formula  space group  method  average DOS within approximately ±0.4 eV of the Fermi level [states/eV per atom]
S3 Zr2  P-31c  r2SCAN+SOC  0.423